Calculated properties

NaScF4 (space group R-3m) by PBE => ⟨ε∞⟩ 2.373, directionally averaged long-wavelength refractive index 1.541, linear birefringence (e-ray index minus o-ray index) -0.003; vs measured: NaScF4 (hexagonal): refractive index 1.431 (at 589 nm, in the basal plane)